C13H9N3O6S4 in P-1
functional: r²SCAN+rVV10
distance between the nearest carbon and hydrogen atoms: 1.08 Å
distance between the nearest oxygen and nitrogen atoms: 1.22 Å
C–C nearest-neighbor distance: 1.34 Å
distance between the nearest carbon and sulfur atoms: 1.73 Å